Q: What does ωB97M-V//r²SCAN+rVV10 give for the ligand transfer F* + Sn(acac)2 → acac* + SnF(acac), which hands acac to a top Si atom (originally bonded to 3 N and 1 F) on β-Si3N4(0001) at a coverage of 6.0 F nm⁻² plus 6.0 NH nm⁻² (1.50 nm² surface cell) (remark: not checked against measurements)?
A: The adsorption energy E_ads prior to reaction, with negative values for exothermic adsorption is -0.79 eV, the energy change from the separated reactants to the products as adsorbed, desorption not included is -0.47 eV and the ΔE_rxn (separated reactants → separated products, lowest-energy surface configuration found) is 0.26 eV.

Task: estimate the r²SCAN result for an interstitial O2 molecule in amorphous In-Zn oxide (In:Zn = 1:5) (at a site beside a void where it rests at charge 0 as a triplet O2 molecule, with O bonded to In at 2.62 Å, and O bonded to Zn at 2.44 Å) (remark: a learned potential made the glass; not checked against measurements, and a related check on crystals missed; one site in one model; includes a lasting rearrangement of the glass).
Answer: effective correlation energy U 0.85 eV

Q: What does HSE06 on r²SCAN geometries give for an O atom (bonded to 1 In, 2 Ga and 1 Zn; 2.89 Å from the defect) at an O vacancy holding one H (charge -1; as H on metal; the missing O was bonded to 2 In and 2 Ga; nearest metals In at 2.0 Å, In at 2.3 Å, Ga at 2.3 Å, Ga at 2.3 Å and In at 2.9 Å) in amorphous indium gallium zinc oxide with an atomic ratio of In:Ga:Zn = 3:2:1 (remark: such values missed their lab check; a learned potential made the glass; it may ionize in a larger cell; metals trap two of the electrons, and in HSE06 such forms are almost never as stable as charge +1)?
A: The C_Q(¹⁷O) is 3.14 MHz.

Task: estimate the DD-r²SCAN result for a Li substitutional on Zr in monoclinic zirconium oxide [P2_1/c, No. 14] (spin state with total moment 1 μB for defect charge -2 and 0 μB for defect charge -3) (remark: one charge is never the lowest (negative U); such values missed their lab check).
Answer: effective phonon frequency ħΩ for charge state -2 in the -2/-3 configuration coordinate diagram 40 meV, lattice relaxation energy in charge state -3, starting from the relaxed structure of charge state -2 1.57 eV, Huang–Rhys factor in charge state -3, starting from the geometry of charge state -2 31, effective phonon frequency ħΩ for charge state -3 in the -2/-3 configuration coordinate diagram 46 meV and luminescence band width at 0 K for capture of an electron by the defect with charge -2 0.64 eV

Q: What does harmonic transition-state theory on RPBE//rev-vdW-DF2 give for the reaction SiCl3OC(CH3)(CHC(CH3)(O))* → SiCl2OC(CH3)(CHC(CH3)(O))* + Cl* on Si-terminated PtSi(011) (axes b < a < c) (remark: a lower, chelated state may have been missed)?
A: The 200 °C forward rate constant, log10(k/s⁻¹) is 0.1, the 300 °C forward rate constant, log10(k/s⁻¹) is 2.2 and the 400 °C forward rate constant, log10(k/s⁻¹) is 3.7.

Q: What does r²SCAN+rVV10 give for the reaction HF(g) → F(surface) + 1/2 H2(g) on initially bare Mo(100), after adsorbing 5.1 F per nm² (0.79 nm² cell) (remark: this method missed its lab check; r2SCAN+rVV10's magnetism here may be an artefact)?
A: The average reaction energy from zero to this coverage is -1.78 eV.

Task: estimate the ωB97X-D3(BJ) result for gaseous Ir(thd)(CO)⁺ (doublet, cation of: carbonyl(2,2,6,6-tetramethyl-3,5-heptanedionato)iridium).
Answer: vibrational zero-point energy 8.002 eV

Task: estimate the RPBE + Boltzmann transport with electron-phonon scattering result for Zr2Zn [I4/mmm, No. 139] (remark: the same calculation in r2SCAN missed its lab check; the lattice has imaginary phonons at 295 K in one or more functionals).
Answer: ρph along the a axis at 295 K 50.0 μΩ cm, c-axis phonon-limited resistivity at 295 K 73.6 μΩ cm, phonon-limited resistivity 3/Tr(σ) at 295 K 56.0 μΩ cm and λ_mfp at 295 K, from ρλ/ρe-ph 1.95 nm

Task: estimate the harmonic transition-state theory on RPBE//rev-vdW-DF2 result for Br transfer to the surface (MoBr2* → MoBr* + Br*) on the Si-terminated (112) slab of tetragonal MoSi2 with a preadsorbed O layer of 12.1 atoms nm⁻² (surface cell area 1.24 nm²) (remark: the surface itself rearranges; the layer rearranges into a higher form than its reference, and a lower one may exist; the layer has a lower arrangement that the search missed; the saddle has no imaginary mode on a rigid slab; may include a further rebuilding of the surface; the products may have a lower form, or attract).
Answer: log10(k_rev/s⁻¹) at 300 °C, per site at unit coverages 1.5

Q: What does r²SCAN give for an O atom (bonded to 1 In and 2 Ga; 3.27 Å from the defect) at an O vacancy (charge +2; the missing O was bonded to 1 In and 2 Ga; nearest metals Ga at 2.4 Å, In at 2.5 Å, Ga at 2.9 Å, Ga at 2.9 Å and Ga at 3.3 Å) in amorphous indium gallium zinc oxide with an atomic ratio of In:Ga:Zn = 1:4:1 (remark: not checked against measurements; a learned potential made the glass; without the cell's charged background, about 0.2 eV higher per unit of positive charge; with the core hole its sign may differ)?
A: The O 1s XPS binding energy shift (initial-state approximation) referenced to the mean of all O sites in the defect-free film is 0.25 eV and the O 1s binding energy shift without final-state effects, relative to the same atom in the absence of the defect is 0.25 eV.

Task: estimate the HSE result for a Zn-on-Ga antisite defect in indium gallium zinc oxide [P2/m, No. 10] (cation-ordered structure, total magnetic moment 1 μB for q = 0 and 0 μB for q = -1) (remark: such values missed their lab check).
Answer: luminescence band width at 0 K for capture of an electron by the defect with charge 0 0.50 eV

Q: What does PBEsol ΔSCF on r²SCAN+rVV10 geometries give for a surface O atom (bonded to H and 2 Hf; 0.3 Å below the adsorbate-free surface's top heavy atom) beside intact adsorbed CO on hydroxylated monoclinic HfO2(-111), with 2.3 terminal OH and 2.3 bridging OH per nm² (coverage 0.76 per nm²) (remark: its lab check passed, but had no case like this)?
A: The binding energy Eb of the oxygen 1s level with respect to the vacuum level of the surface without adsorbates (calibrated to one measured line) is 536.38 eV and the XPS chemical shift of O 1s from the substrate component is 1.03 eV.

Task: estimate the PBE0-D3(BJ)//ωB97X-D3(BJ) result for the gas-phase ion-pair formation e⁻ + GaHMeCl → GaHMe⁺ + Cl⁻ + e⁻ (remark: not checked against measurements).
Answer: thermodynamic threshold energy at 0 K 7.51 eV

Q: What does r²SCAN-D4//ωB97X-D3(BJ) give for the reactant complex of the gas-phase reaction Al(CH3CH(CH3)O)(CH3)2 + Si(OCH3)(OSiH3)3 → Al(OSi(OSiH3)3)(CH3)2 + CH3CH(CH3)OCH3 (singlet; second reactant: a molecular model of a methoxy group; surface modeled: silica) (remark: not checked against measurements)?
A: The enthalpy relative to the separated reactants at 298 K is -97.0 kJ/mol.

Task: estimate the r²SCAN+rVV10 result for polar o-ZrO2 co-doped on the cation sublattice with Sc (3.12%) and V (3.12%) (fully relaxed (zero stress), one Zr30ScVO64 SQS realization, single ferroelectric domain, Voigt axes 1 ∥ long lattice vector and 3 ∥ P counted from fluorite) (remark: not checked against measurements).
Answer: elastic stiffness C44 81 GPa, elastic stiffness C55 77 GPa and elastic stiffness C66 113 GPa

Q: What does GGA-PBEsol give for Si-substituted ZrO2 with the tetragonal P42/nmc structure and an Si cation fraction of 6.25% (in-plane cell vectors of the polar phase's (111) plane scaled by +1% biaxial strain, own orientation of lowest energy, one special quasi-random Zr30Si2O64 cell) (remark: not checked against measurements; the tetragonal cell is distorted, and is tetragonal only on average)?
A: The tr(ε∞)/3 is 5.39.